Computed values

Calculations on TaNbMoRh (P4mm) with DFT-r2SCAN yield a states at Fermi level with spin-orbit coupling of 0.74 per eV per atom.
Calculations on Ba2AuGa3Ge4 (P-4m2) with DFT-r2SCAN yield a states at Fermi level with spin-orbit coupling of 0.33 per eV per atom.
With r2SCAN+rVV10, we obtain for orthorhombic RbPtUSe3 (rubidium platinum uranium selenide) (Cmcm) a states at Fermi level with spin-orbit coupling of 0.46 per eV per atom.
Calculations on Ba3In9Sn2 (Immm) with DFT-r2SCAN yield a states at Fermi level with spin-orbit coupling of 0.42 per eV per atom.
With DFT-r2SCAN, we obtain for tetragonal Ba2Ag4Sn3Sb (barium silver tin antimonide) (P-4m2) a states at Fermi level with spin-orbit coupling of 0.49 per eV per atom.
Calculations on tetragonal Au-Al compound Au4Al (I4/m) with DFT-r2SCAN yield a states at Fermi level with spin-orbit coupling of 0.26 per eV per atom.
Calculations on tetragonal Mg2NbIr5B2 (magnesium niobium iridium boride) (P4/mbm) with DFT-r2SCAN yield a states at Fermi level with spin-orbit coupling of 0.29 per eV per atom and a cohesive energy with spin-orbit coupling of 5.94 eV/atom.
Calculations on trigonal Sc-Pt-Sn compound Sc2Pt3Sn (P-3m1) with DFT-r2SCAN yield a states at Fermi level with spin-orbit coupling of 0.47 per eV per atom.
Calculations on tetragonal LaGdOs2P2O2 (P4mm) with DFT-r2SCAN yield a states at Fermi level with spin-orbit coupling of 0.19 per eV per atom.
Calculations on LiAg2NpSe4 (P2/m) with DFT-r2SCAN yield a states at Fermi level with spin-orbit coupling of 0.37 per eV per atom.
With DFT-r2SCAN, we obtain for ZrNbBi (I4/mmm) a states at Fermi level with spin-orbit coupling of 0.53 per eV per atom.
With DFT-r2SCAN, we obtain for orthorhombic Ir-Cu-Al compound IrCu2Al4 (Cmmm) a states at Fermi level with spin-orbit coupling of 0.23 per eV per atom and a cohesive energy with spin-orbit coupling of 4.60 eV/atom.
With DFT-r2SCAN, we obtain for orthorhombic Sc-Co-Pt-Ga compound Sc2CoPtGa4 (Amm2) a states at Fermi level with spin-orbit coupling of 0.52 per eV per atom.
Calculations on cubic La-Ag-Sn compound LaAg4Sn (F-43m) with DFT-r2SCAN yield a states at Fermi level with spin-orbit coupling of 0.45 per eV per atom.
Calculations on orthorhombic Mg-Ag-Au compound MgAgAu (Imm2) with DFT-r2SCAN yield a states at Fermi level with spin-orbit coupling of 0.29 per eV per atom.
With DFT-r2SCAN, we obtain for cubic Ca3Ga3Sn2O12 (calcium gallium tin oxide) (Ia-3d) a states at Fermi level with spin-orbit coupling of 0.56 per eV per atom.
Calculations on tetragonal SrPt4Ge2 (strontium platinum germanide) (P42/mnm) with DFT-r2SCAN yield a states at Fermi level with spin-orbit coupling of 0.39 per eV per atom.
Calculations on tetragonal YIr2PdB (yttrium iridium palladium boride) (P4/mmm) with DFT-r2SCAN yield a states at Fermi level with spin-orbit coupling of 0.15 per eV per atom.
Calculations on YCuSn (Pnma) with DFT-r2SCAN yield a states at Fermi level with spin-orbit coupling of 0.30 per eV per atom.
Calculations on trigonal Zr4CSb2As (P-3m1) with DFT-r2SCAN yield a states at Fermi level with spin-orbit coupling of 0.49 per eV per atom.
With DFT-r2SCAN, we obtain for orthorhombic Co-Ir compound CoIr (Pmmn) a states at Fermi level with spin-orbit coupling of 1.01 per eV per atom and a cohesive energy with spin-orbit coupling of 5.46 eV/atom.
Calculations on BaAu6Ga (R-3m) with DFT-r2SCAN yield a states at Fermi level with spin-orbit coupling of 0.24 per eV per atom.
With r2SCAN+rVV10, we obtain for orthorhombic Y4Sb3As (Cmmm) a states at Fermi level with spin-orbit coupling of 0.11 per eV per atom.
Calculations on orthorhombic Y5SiBi2 (Pnma) with r2SCAN+rVV10 yield a states at Fermi level with spin-orbit coupling of 0.70 per eV per atom.
Calculations on YAu5 (F-43m) with DFT-r2SCAN yield a states at Fermi level with spin-orbit coupling of 0.48 per eV per atom.
With DFT-r2SCAN, we obtain for monoclinic Hf2TiNi3PdAs4 (Pm) a states at Fermi level with spin-orbit coupling of 0.13 per eV per atom.
With DFT-r2SCAN, we obtain for tetragonal Au-Nb-Al compound Au2NbAl (P4/mmm) a states at Fermi level with spin-orbit coupling of 0.51 per eV per atom.
Calculations on tetragonal Cu2Au2Sb (copper gold antimonide) (P4/mbm) with DFT-r2SCAN yield a states at Fermi level with spin-orbit coupling of 0.33 per eV per atom.
With DFT-r2SCAN, we obtain for La2PdPt4Ge3 (P-4m2) a states at Fermi level with spin-orbit coupling of 0.59 per eV per atom.
Calculations on tetragonal Y-Co-Pt-Ga compound Y2CoPt4Ga3 (P-4m2) with DFT-r2SCAN yield a states at Fermi level with spin-orbit coupling of 0.46 per eV per atom.
Calculations on orthorhombic Sc4HfSb5 (scandium hafnium antimonide) (Immm) with r2SCAN+rVV10 yield a states at Fermi level with spin-orbit coupling of 0.25 per eV per atom.
With DFT-r2SCAN, we obtain for monoclinic W-Mo compound WMo3 (P2/m) a states at Fermi level with spin-orbit coupling of 0.50 per eV per atom.